Computed values

Formula, Symmetry, System, Method, Remark, Result
wurtzite AlN, P63mc, "Si on Al's site next to a vacancy of Al, net spin 2 μB at charge +2 and 3 μB at charge +1, in a metastable form at charge +2", HISS, may be a broken-symmetry spin state; the spin is unsure; the pair isn't bound at some charges, mass-weighted displacement ΔQ between the charge states (+2/+1) 1.28 amu^½ Å; largest displacement of an atom between the charge states (+2/+1) 0.14 Å
diamond cubic silicon, "Fd-3m, No. 227", "Au(Si)–Ge(Si) pair, total magnetic moment 3 μB for q = 0 and 2 μB for q = -1, metastable configuration at q = -1", DD-r²SCAN, the spin is unsure; the pair isn't bound at some charges, mass-weighted displacement ΔQ between the charge states (0/-1) 2.37 amu^½ Å; largest displacement of an atom between the charge states (0/-1) 0.12 Å